Relaxed structures from a DFT study of these cases:
- the reaction Sn(PEt3)* + PEt3(g) → Sn(PEt3)2* at a top Sn atom (originally bonded to 6 F) on SnF4(001)
- the reaction Sn(PEt3)2* + 4 F* → Sn vacancy + SnF4(PEt3)2(g) at a top Sn atom (originally bonded to 6 F) on SnF4(001)
- the reaction Sn* + 4 F* → Sn vacancy + SnF4(g) at a top Sn atom (originally bonded to 6 F) on SnF4(001)
- the reaction Sn* + 4 F* + 2 PEt3(g) → Sn vacancy + SnF4(PEt3)2(g) at a top Sn atom (originally bonded to 6 F) on SnF4(001)
- the etch reaction SnF4(s) + 2 PEt3(g) → SnF4(PEt3)2(g) of bulk SnF4 (I4/mmm)
- a top Sn atom (originally bonded to 6 F) carrying 1 PEt3 on SnF4(001)
- a top Sn atom (originally bonded to 6 F) carrying 2 PEt3 on SnF4(001)

They can include metastable forms and reference structures, such as a clean host or a free molecule. Learned potentials proposed many of the starting structures, and made any amorphous part.

A slab (C12F120H30P2Sn30), relaxed in r2SCAN+rVV10 with the first 40 atoms held:
194
Lattice="12.8433 0 0 0.0001 12.8432 0 0 0 30" pbc="T T F"
F 6.421 -0.001 6
F 2.568 1.284 6
F 11.558 2.568 6
F 7.705 3.852 6
F 3.853 5.136 6
F 0 6.421 6
F 8.99 7.705 6
F 5.137 8.99 6
F 1.284 10.274 6
F 10.274 11.558 6
Sn 6.421 -0.001 7.871
F 4.495 0.642 7.851
F 10.916 0.641 7.852
Sn 2.568 1.284 7.872
F 0.641 1.926 7.852
F 7.064 1.926 7.851
Sn 11.558 2.568 7.872
F 3.21 3.21 7.852
F 9.632 3.211 7.852
Sn 7.705 3.852 7.872
F 5.779 4.495 7.852
F 12.201 4.494 7.852
Sn 3.852 5.137 7.872
F 1.926 5.779 7.852
F 8.348 5.779 7.852
Sn -0.001 6.421 7.871
F 4.495 7.063 7.851
F 10.916 7.063 7.852
Sn 8.99 7.705 7.872
F 0.642 8.347 7.852
F 7.063 8.348 7.852
Sn 5.137 8.989 7.872
F 3.21 9.632 7.852
F 9.633 9.632 7.852
Sn 1.284 10.274 7.872
F 5.779 10.916 7.852
F 12.201 10.916 7.852
Sn 10.274 11.558 7.872
F 1.927 12.2 7.852
F 8.348 12.2 7.852
F 6.421 0.002 9.759
F 2.573 1.287 9.763
F 11.558 2.56 9.761
F 1.287 3.844 9.832
F 7.7 3.842 9.762
F 3.851 5.124 9.759
F 10.27 5.132 9.796
F 6.435 6.405 9.75
F 12.839 6.422 9.76
F 2.544 7.704 9.766
F 8.998 7.709 9.76
F 5.135 9.001 9.762
F 11.551 9.007 9.824
F 1.278 10.28 9.76
F 7.737 10.303 9.812
F 3.836 11.609 9.84
F 10.278 11.565 9.762
F 8.971 1.266 9.869
F 5.134 2.526 9.876
F 0.031 12.836 9.863
Sn 6.42 6.418 11.639
F 4.477 7.023 11.592
F 7.089 8.339 11.606
F 3.159 9.648 11.632
F 10.916 0.622 11.721
F 0.649 1.926 11.737
F 3.211 3.22 11.731
F 9.64 3.212 11.698
Sn 1.283 3.851 11.723
F 5.773 4.502 11.685
F 12.202 4.495 11.694
Sn 10.275 5.137 11.685
F 1.922 5.786 11.693
F 8.345 5.785 11.686
F 10.915 7.067 11.676
Sn 2.564 7.702 11.655
F 0.642 8.339 11.701
Sn 11.557 8.993 11.713
F 9.635 9.671 11.731
Sn 7.708 10.272 11.702
F 12.217 10.909 11.731
F 5.803 10.985 11.651
Sn 3.855 11.552 11.73
Sn 0.004 0 11.752
F 4.526 0.619 11.847
Sn 8.996 1.285 11.759
F 7.038 1.853 11.783
Sn 5.136 2.569 11.765
F 1.953 12.223 11.796
F 8.31 12.203 11.801
F 5.112 8.949 13.259
F 6.355 6.502 13.528
F 2.643 7.738 13.55
F 8.957 7.779 13.544
F 9.007 1.305 13.641
F 5.128 2.65 13.647
F 11.57 2.555 13.644
F 1.298 3.91 13.61
F 7.698 3.864 13.557
F 10.309 5.171 13.571
F 11.562 8.944 13.6
F 7.519 10.231 13.593
F 1.308 10.268 13.647
F 3.996 11.377 13.625
F 12.833 12.834 13.636
F 2.575 1.324 13.735
F 3.843 5.252 13.689
F 0.034 6.435 13.656
F 10.254 11.522 13.71
Sn 5.089 9.067 15.126
F 8.325 5.774 15.307
Sn 8.922 7.679 15.431
Sn 11.591 2.541 15.537
F 9.691 3.278 15.548
Sn 7.704 3.795 15.46
Sn 12.812 6.429 15.542
F 6.935 8.288 15.459
F 3.171 9.529 15.517
Sn 1.219 10.308 15.536
F 12.15 10.893 15.541
Sn 2.659 1.285 15.639
F 0.669 1.949 15.551
F 12.243 4.49 15.56
F 5.803 4.641 15.571
Sn 3.869 5.198 15.573
F 10.861 7.038 15.556
F 0.601 8.355 15.572
F 9.597 9.557 15.593
Sn 10.147 11.565 15.613
F 1.894 12.198 15.597
F 10.947 0.631 15.664
F 3.194 3.312 15.696
F 1.946 5.878 15.65
F 4.508 7.231 15.657
F 4.446 0.659 15.816
F 7.075 2.039 15.78
F 8.344 12.142 15.792
F 5.551 10.348 16.405
F 7.849 4.239 17.325
F 8.79 7.575 17.312
F 11.54 2.64 17.423
F 12.754 6.428 17.423
F 1.335 10.218 17.409
F 2.337 1.375 17.506
F 3.96 5.318 17.453
F 10.45 11.397 17.478
H 8.317 0.839 17.655
H 5.441 1.812 17.687
H 8.845 2.414 18.243
H 6.012 3.38 18.249
H 7.008 11.731 18.241
H 5.352 12.322 18.21
C 8.536 1.416 18.56
C 5.639 2.41 18.583
H 9.449 5.132 18.572
H 6.862 5.777 18.722
H 10.56 0.771 18.895
H 3.65 3.149 18.934
C 6.127 11.911 18.858
H 5.868 7.996 19.189
H 5.772 10.948 19.227
H 7.621 8.141 19.296
C 9.611 0.76 19.427
H 9.929 6.589 19.415
P 6.995 1.619 19.493
C 4.402 2.57 19.467
H 11.802 4.963 19.466
C 9.728 5.522 19.551
H 9.374 12.563 19.649
H 3.953 1.609 19.713
C 6.825 6.158 19.745
C 6.747 7.683 19.757
C 6.43 12.83 20.041
C 10.944 4.791 20.116
H 10.771 3.716 20.173
H 5.937 5.732 20.221
H 9.757 1.291 20.373
H 4.63 3.096 20.399
P 8.246 5.389 20.599
H 5.555 0.153 20.674
H 7.203 12.427 20.699
H 6.634 8.07 20.77
H 11.199 5.132 21.12
H 8.906 8.304 21.361
Sn 7.534 3.047 21.548
H 10.388 7.391 21.635
C 9.386 7.582 22.019
C 8.583 6.29 22.156
F 9.307 3.054 22.337
F 6.12 4.163 22.289
F 7.002 1.544 22.649
H 7.606 6.458 22.615
H 9.109 5.583 22.802
H 9.493 8.044 23.001

A molecule (C12F4H30P2Sn), relaxed in r2SCAN+rVV10:
49
C12F4H30P2Sn
Sn -0.156 0.087 -0.056
F 0.68 0.988 -1.616
F -1.061 -0.795 1.477
F -0.642 1.855 0.699
F 0.421 -1.68 -0.759
P -2.321 0.014 -1.458
C -1.925 -0.133 -3.231
C -1.334 -1.485 -3.624
C -3.25 1.573 -1.28
C -2.495 2.786 -1.82
C -3.495 -1.31 -1.006
C -2.838 -2.625 -0.589
H -2.833 0.091 -3.801
H -1.2 0.662 -3.422
H -0.997 -1.452 -4.66
H -2.074 -2.282 -3.541
H -0.483 -1.737 -2.989
H -3.431 1.686 -0.208
H -4.22 1.448 -1.772
H -1.515 2.867 -1.35
H -3.055 3.696 -1.602
H -2.363 2.727 -2.9
H -4.183 -1.443 -1.848
H -4.082 -0.907 -0.175
H -2.205 -3.033 -1.376
H -3.606 -3.362 -0.352
H -2.213 -2.472 0.29
P 2.012 0.063 1.328
C 1.997 1.301 2.662
C 0.862 1.061 3.655
C 2.156 -1.584 2.091
C 3.308 -1.76 3.074
C 3.516 0.339 0.339
C 3.575 1.739 -0.269
H 1.863 2.267 2.169
H 2.976 1.31 3.153
H 0.835 1.865 4.392
H -0.099 1.032 3.141
H 0.988 0.119 4.191
H 1.187 -1.774 2.559
H 2.22 -2.284 1.252
H 4.277 -1.595 2.601
H 3.308 -2.775 3.475
H 3.224 -1.074 3.918
H 4.392 0.139 0.964
H 3.49 -0.42 -0.448
H 2.684 1.936 -0.866
H 3.658 2.506 0.503
H 4.448 1.827 -0.916
